Simulation summary

calcium acid pyrophosphate (C2/c, No. 15), Mg dopant on a Ca site (MgCa), under the most favorable growth conditions for the defect by r2SCAN with HSE06 band edges => E_f(q = +1, EF = E_VBM) -1.24 eV, E_f(q = 0, EF = E_VBM) 0.38 eV
1T-zirconium disulfide, Li in an interstitial position (Li_i), under the most favorable growth conditions for the defect by r2SCAN+rVV10 with HSE06 band edges => E_f(q = +1, EF = E_VBM) -1.39 eV, E_f(q = 0, EF = E_VBM) 0.27 eV
Al2BiSe4 (P4/nnc, No. 126), P dopant on a Se site (PSe), under the most favorable growth conditions for the defect by r2SCAN+rVV10 with HSE06 band edges (remark: further charges may be stable) => E_f(q = +1, EF = E_VBM) 0.87 eV, E_f(q = 0, EF = E_VBM) 1.41 eV, E_f(q = -1, EF = E_VBM) 2.29 eV
dibarium trisilicate (P21/c, No. 14), Cl dopant on an O site (ClO), 4e site, x = 0.23, y = 0.23, z = 0.48, in the growth limit that most favours the defect by r2SCAN with HSE06 band edges => E_f(q = +1, EF = E_VBM) -2.01 eV, E_f(q = 0, EF = E_VBM) 3.18 eV, E_f(q = -1, EF = E_VBM) 7.54 eV
AlMg2AgSe4 (I-42m, No. 121), Al vacancy (VAl), under the most favorable growth conditions for the defect by r2SCAN+rVV10 with HSE06 band edges (remark: further charges may be stable) => E_f(q = -3, EF = E_VBM) 8.10 eV
Ag2VO2(AsO4) (P-1), Sr on Ag's site, site 2i at 0.31 0.6 0.65, in the growth that favours it most by r2SCAN with HSE06 band edges (remark: further charges may be stable) => E_f(q = +1, EF = E_VBM) -0.56 eV, E_f(q = 0, EF = E_VBM) 1.78 eV
TiPdO4 (I41md, No. 109), C dopant on an O site (CO), 8b lattice site, (x, y, z) = (0, 0.31, 0.99), host decomposition phases as chemical reservoirs by r2SCAN with HSE06 band edges (remark: further charges may be stable) => E_f(q = 0, EF = E_VBM) 8.30 eV
orthorhombic barium fluoride (Pnma, No. 62), F vacancy (VF), Wyckoff 4c, x = 0.47, y = 0.25, z = 0.83, in the chemical potential limit that most favors the defect by r2SCAN with HSE06 band edges => E_f(q = +1, EF = E_VBM) -6.33 eV, E_f(q = 0, EF = E_VBM) 0.42 eV, E_f(q = -1, EF = E_VBM) 8.56 eV
Ga5Bi3O12 (Ia-3d, No. 230), native O interstitial (O_i), under the most favorable growth conditions for the defect by r2SCAN with HSE06 band edges (remark: further charges may be stable) => E_f(q = 0, EF = E_VBM) 3.02 eV, E_f(q = -2, EF = E_VBM) 5.97 eV
KLiYF5 (P21/c), F vacancy, site 4e at 0.04 0.51 0.82, in the growth that favours it most by r2SCAN with HSE06 band edges => E_f(q = +1, EF = E_VBM) -6.56 eV, E_f(q = 0, EF = E_VBM) 0.81 eV, E_f(q = -1, EF = E_VBM) 9.52 eV
delafossite AgScO2 (R-3m), interstitial Sc, in equilibrium with the phases into which the crystal would decompose by r2SCAN with HSE06 band edges => E_f(q = +3, EF = E_VBM) 2.26 eV, E_f(q = +2, EF = E_VBM) 4.40 eV, E_f(q = +1, EF = E_VBM) 6.70 eV, E_f(q = 0, EF = E_VBM) 9.52 eV, E_f(q = -1, EF = E_VBM) 12.39 eV, E_f(q = -2, EF = E_VBM) 15.66 eV
GaPSeS3 (P1, No. 1), Mg dopant on a Ga site (MgGa), under the most favorable growth conditions for the defect by r2SCAN with HSE06 band edges (remark: further charges may be stable) => E_f(q = 0, EF = E_VBM) 1.46 eV, E_f(q = -1, EF = E_VBM) 2.20 eV
Mg2TeSe (Cm, No. 8), Se vacancy (VSe), 2a site, fractional coordinates 0.93, 0, 0.29, growth limit where the defect forms most readily by r2SCAN+rVV10 with HSE06 band edges (remark: further charges may be stable) => E_f(q = +2, EF = E_VBM) -1.22 eV, E_f(q = +1, EF = E_VBM) 0.29 eV, E_f(q = 0, EF = E_VBM) 1.61 eV, E_f(q = -1, EF = E_VBM) 4.36 eV, E_f(q = -2, EF = E_VBM) 7.81 eV
MgP2 (P43212, No. 96), O dopant on a P site (OP), Wyckoff site 8b, x = 0.2, y = 0.72, z = 0.44, growth conditions minimizing the defect formation energy by r2SCAN with HSE06 band edges => E_f(q = +1, EF = E_VBM) 2.02 eV, E_f(q = 0, EF = E_VBM) 3.07 eV, E_f(q = -1, EF = E_VBM) 4.42 eV
roterbärite (PdCuBiSe3), Cu vacancy (VCu), under the most favorable growth conditions for the defect by r2SCAN with HSE06 band edges => E_f(q = 0, EF = E_VBM) 1.07 eV, E_f(q = -1, EF = E_VBM) 1.08 eV
Ga2SbP (I-42d, No. 122), Sb vacancy (VSb), under the most favorable growth conditions for the defect by r2SCAN with HSE06 band edges (remark: further charges may be stable) => E_f(q = +3, EF = E_VBM) 2.24 eV, E_f(q = +2, EF = E_VBM) 2.30 eV, E_f(q = +1, EF = E_VBM) 2.20 eV, E_f(q = 0, EF = E_VBM) 2.91 eV, E_f(q = -1, EF = E_VBM) 3.53 eV, E_f(q = -2, EF = E_VBM) 4.75 eV
ilmenite-type ZnGeO3 (R-3), Ge vacancy, in the growth that favours it most by r2SCAN with HSE06 band edges => E_f(q = +1, EF = E_VBM) 5.22 eV, E_f(q = 0, EF = E_VBM) 7.04 eV, E_f(q = -3, EF = E_VBM) 13.89 eV, E_f(q = -4, EF = E_VBM) 16.97 eV
In6S7 (P21/m), As on S's site, site 2e at 0.24 0.25 0.23, in the growth that favours it most by r2SCAN with HSE06 band edges => E_f(q = -1, EF = E_VBM) 0.92 eV
Sn2Ca5As6 (Pbam, No. 55), Sn vacancy (VSn), under the most favorable growth conditions for the defect by r2SCAN+rVV10 with HSE06 band edges => E_f(q = -4, EF = E_VBM) 4.36 eV
AlGeP (P3m1, No. 156), Al vacancy (VAl), 1a site, fractional coordinates 0, 0, 0, growth limit where the defect forms most readily by r2SCAN with HSE06 band edges (remark: further charges may be stable) => E_f(q = +1, EF = E_VBM) 1.19 eV, E_f(q = 0, EF = E_VBM) 1.61 eV, E_f(q = -1, EF = E_VBM) 2.34 eV, E_f(q = -2, EF = E_VBM) 3.61 eV, E_f(q = -3, EF = E_VBM) 4.56 eV
LaSi2P6 (Cmc21, No. 36), O dopant on a P site (OP), Wyckoff site 8b, x = 0.21, y = 0.12, z = 0.04, growth conditions minimizing the defect formation energy by r2SCAN with HSE06 band edges => E_f(q = +1, EF = E_VBM) 1.19 eV, E_f(q = -1, EF = E_VBM) 3.33 eV
SnHfO4 (Cmmm, No. 65), native O interstitial (O_i), under the most favorable growth conditions for the defect by r2SCAN with HSE06 band edges (remark: further charges may be stable) => E_f(q = 0, EF = E_VBM) 3.17 eV, E_f(q = -1, EF = E_VBM) 6.04 eV, E_f(q = -2, EF = E_VBM) 8.39 eV
spinel Sn3N4 (Fd-3m), N on Sn's site, site 8a at 0.12 0.12 0.12, in equilibrium with the phases into which the crystal would decompose by r2SCAN with HSE06 band edges (remark: further charges may be stable) => E_f(q = +1, EF = E_VBM) 4.27 eV, E_f(q = 0, EF = E_VBM) 5.90 eV, E_f(q = -1, EF = E_VBM) 8.01 eV
alpha-quartz SiO2 (P3221), As on Si's site, in the growth that favours it most by r2SCAN with HSE06 band edges => E_f(q = +1, EF = E_VBM) -2.26 eV, E_f(q = 0, EF = E_VBM) 1.96 eV, E_f(q = -1, EF = E_VBM) 6.46 eV